DFT results

Calculations on Ni₂TaAl (#123) with HSE06 yield a lowest optical phonon frequency at Γ (imaginary shown as negative) of 139.2 1/cm.
As measured, unstrained GeO2 (rutile, P42/mnm) has a band gap of 4.68 eV. With SCAN+rVV10, we obtain for alpha-cristobalite GeO₂ (-1% uniaxial strain along [100]) a theoretical E_g of 4.06 eV.
With PBEsol, we obtain for Nb₄HfCN₄ (#160) a unit-cell edge length a of 3.128 Å, a lattice parameter c of 38.15 Å, a ρ_calc of 9.523 g/cm^3 and an average nearest-neighbor distance of 2.192 Å.
Calculations on Al₂InN₂Sb (#156) with MS1 yield a DOS near E_F (about ±0.2 eV) of 0.194 states/eV per atom.